* WCoGe (P31m), Sb on the Ge site (Sb_Ge) (9-fold site), 1/9 substitution: DFT-r2SCAN energy of substitution 1.2 eV